Within rev-vdW-DF2//r2SCAN+rVV10, the reaction O-HfCl2(OH)* + H2O → O-HfCl(OH)2* + HCl (co-reactant's ligand exchange; following O-H* + HfCl4 → O-HfCl3* + HCl and then O-HfCl3* + H2O → O-HfCl2(OH)* + HCl; the grafted Hf is bonded to one O and one OH of the surface) on α-cristobalite SiO2(101) with 4.9 single silanols per nm² (1.63 nm² cell) (remark: not checked against measurements) is found to have an adsorption energy before reaction (negative if bound) of -0.84 eV, a reaction energy (from the separated reactants to the separated products) of 0.27 eV, a reaction energy (from the separated reactants to the adsorbed products, before desorption) of -0.05 eV and a desorption energy of the gaseous product of 0.32 eV.
The etch step (*Si)2(*SiH)GeF + HF(g) → (*Si)2GeF2 + *SiH2 (HF breaking the Ge-Si dimer bond; Ge in place of the reacting Si atom) on Si(100)(2×1)-H, one H atop each dimer atom (surface area of 1.18 nm² per cell) was studied in rev-vdW-DF2//r2SCAN+rVV10 (remark: not checked against measurements), where its adsorption energy before reaction (negative if bound) equals -0.43 eV and its reaction energy (from the separated reactants to the product) equals -0.61 eV.
The reaction AsH2C(CH3)3(g) → AsHC(CH3)3* + H* (dissociative adsorption; AsHC(CH3)3 goes to the Si atom and H to the Ge atom) at the two atoms of one dimer (bare Si and bare Ge) on otherwise H-terminated Si(001)-(2×1) (A = 2.36 nm² per surface cell) was studied in rev-vdW-DF2//r2SCAN+rVV10 (remark: not checked against measurements), where its adsorption energy before reaction (negative if bound) equals -1.22 eV and its reaction energy (from the separated reactants to the product) equals -2.06 eV.